Calculated properties

SrRuO3 (space group Imma) was studied in DFT-PBEsol, where its magnetization M equals 0.35 μB per atom. Measurements on SrRuO3 (orthorhombic perovskite, Pnma) find a saturation moment per atom of 0.28 μB.

RbCrTeO6 (space group P312) (at 10 GPa) was studied in r²SCAN+SOC, where its magnetization M equals 0.11 μB per atom.

Within PBEsol+SOC, URh2Si2 (space group I4/mmm) (+3.6% biaxial strain in the (110) plane) is found to have a magnetization M of 0.00 μB per atom.

tetragonal ZrMn₂Zn₃ (space group P4/mmm, tetragonal) was studied in DFT-r2SCAN (remark: not the ground state), where its magnetization M equals 1.21 μB per atom.